Q: What does PBEsol + non-self-consistent spin-orbit coupling on rescaled r²SCAN geometries give for a free-standing 4.04 nm thick (100) film of cubic Ir (iridium) in Fm-3m, #225 (thickness 21 ML, temperature 300 K, current direction [011]) (remark: not checked against measurements; a lower magnetic state may have been missed)?
A: The ballistic conductance per width (Fermi level shifted by -0.2 eV) is 77.1 G₀/nm, the ballistic conductance per width (Fermi level shifted by -0.1 eV) is 78.2 G₀/nm, the ballistic conductance per width (Fermi level shifted by +0.1 eV) is 80.1 G₀/nm and the ballistic conductance per width (Fermi level shifted by +0.2 eV) is 80.2 G₀/nm.